Simulation summary

- SrNi4B (space group Pnma), interstitial H: DFT (r2SCAN) binding energy of a single interstitial H atom 0.37 eV, effective volume of one added hydrogen atom 3.6 Å3, change in total magnetic moment of the cell on adding one H atom 0.00 Bohr magnetons
- Ti15SiO32(0 0 1) surface (space group No. 1), on: cation: r2SCAN+U adsorption energy for H2O bound to a cationic metal or metalloid centre -0.98 eV, adsorption energy for NH3 bound to a cationic metal or metalloid centre -1.19 eV, H2O adsorption energy minus NH3 adsorption energy on a metal/metalloid cation 0.21 eV
- Zn4Ta2O9(1 1 0) surface (space group No. 60): DFT (r2SCAN) surface energy γ 0.96 J/m^2
- WFePt2 (space group Pmmn): DFT (r2SCAN) E_f -0.26 eV atom⁻¹
- Ca2Y2HfSi3O13 (space group No. 2): hybrid DFT (HSE06) calculated band gap 5.71 eV
- Ti3CuSi3(1 1 4) surface (space group No. 63): DFT (r2SCAN) surface energy γ 1.80 J/m^2
- Sr2La5Th5O18I3 (space group No. 63): DFT (r2SCAN) net magnetization 0.00 μ_B/atom
- Ta5N6 (space group P63/mcm), (0001) surface, slab: large: learned potential, on a structure that it relaxed and DFT didn't E_ads(H) from an ML potential on its own relaxed geometry without DFT relaxation -1.41 eV, E_ads(N) from an ML potential on its own relaxed geometry without DFT relaxation -0.09 eV, ΔE_H* − ΔE_N* (ML potential, geometry relaxed by the same potential and not by DFT) -1.32 eV
- ordered Sr0.75Ca0.25O (space group No. 221): r2SCAN+rVV10 net magnetization 0.00 μ_B/atom
- RbPb2Br5 (space group No. 140): r2SCAN+rVV10 shear modulus G 12 GPa, Young's modulus 31 GPa
- LiCrSiO4 (space group No. 74): r2SCAN+U bulk modulus K 195 GPa
- Na2FeS3 (space group No. 4): DFT (r2SCAN) ρ 2.52 g/cc, cohesive energy Ec 3.44 eV atom⁻¹